With DFT-PBEsol, we obtain for Cd4Hg2SeS5 (P3m1) a θ_D from the mean sound velocity of 191.3 K.

With DFT-PBE, we obtain for rhombohedral Sc₂BiAlO₆ (R3̄) a θ_D from the mean sound velocity of 505.7 K.

With PET-MAD-S 1.6 (machine-learned potential), we obtain for monoclinic Mg₃SbAs (C2/m) a θ_D from the mean sound velocity of 265.5 K.

With MACE-MPA-0 (machine-learned potential), we obtain for monoclinic Ga₂ScN₃ (Cm) a θ_D from the mean sound velocity of 500.0 K.

With SevenNet-0 (machine-learned potential), we obtain for rhombohedral Bi₂FeRuO₆ (R3) a θ_D from the mean sound velocity of 253.9 K.

With SevenNet-l3i5 (machine-learned potential), we obtain for tetragonal Th₄As₃PTe₄ (I4̄2m) a θ_D from the mean sound velocity of 182.0 K.

Calculations on tetragonal Pt₈SiGe₃ (P4/mmm) with PET-OMAD-S (machine-learned potential) yield a θ_D from the mean sound velocity of 250.5 K.

With DFT-PBEsol, we obtain for HfGeO4 (P2/c) a θ_D from the mean sound velocity of 409.7 K.

With rigid-ion Morse (force field), we obtain for rhombohedral Mg₃ZnSn₂Si₂O₁₂ (R3) a θ_D from the mean sound velocity of 573.3 K.

With PET-OMat-S (machine-learned potential), we obtain for TaNb2B2 (P4/mbm) a θ_D from the mean sound velocity of 574.0 K.

Calculations on tetragonal NaSbN₂ (I4̄2d) with DFT-PBEsol yield a θ_D from the mean sound velocity of 348.1 K.

With DFT-PBE, we obtain for Cd4TeSe3 (P-43m) a θ_D from the mean sound velocity of 175.4 K.